Formula & Symmetry & Functional & Remark & ΔH$_f$ [eV atom⁻¹] \\
\hline
LaBa$_3$ & No. 65 & r2SCAN+SOC & - & 0.13 \\
In$_2$ScAlN$_4$ & No. 8 & DFT-PBEsol & - & -0.69 \\
AuNiHf$_2$ & No. 99 & SevenNet-0 (machine-learned potential) & - & -0.39 \\
Ta2W3Ge & R-3m & DFT (r2SCAN) & - & -0.04 \\
Zn$_3$BeSeTe$_2$S & No. 25 & PET-MAD-S 1.6+D3(BJ) (machine-learned potential) & - & -0.71 \\
ZrY$_3$N$_4$ & No. 65 & r2SCAN+rVV10 & doubtful: it includes the strain energy of another functional's geometry & -2.11 \\
Ga4AlBP6 & P3m1 & DFT-PBEsol & - & -0.31 \\
BeCaBaSb$_2$ & No. 36 & DFT (r2SCAN) & - & -0.90 \\
HfPt2SSe5 & P3m1 & r2SCAN+rVV10 & - & -0.81 \\
LuZr3N4 & Pm-3m & DFT (LDA) & - & -2.20 \\
ZnBa$_2$O$_2$Cl$_2$ & No. 12 & DFT-PBEsol & - & -2.34 \\
PbSnHgMgP$_4$ & No. 82 & MS2 & doubtful: it includes the strain energy of another functional's geometry & -0.08 \\